DFT results

When VReS₂Te₂ (P6̄m2, No. 187) (-0.75% biaxial strain in the (0001) plane) is calculated with PBE+D3(BJ), the strain normal to the (0001) plane is 0.373 %.

We ran LDA on Cr₂PCl (P4mm, No. 99) (remark: doubtful: the cell isn't fully relaxed) and found that its magnetic moment is 0.00 μB/atom.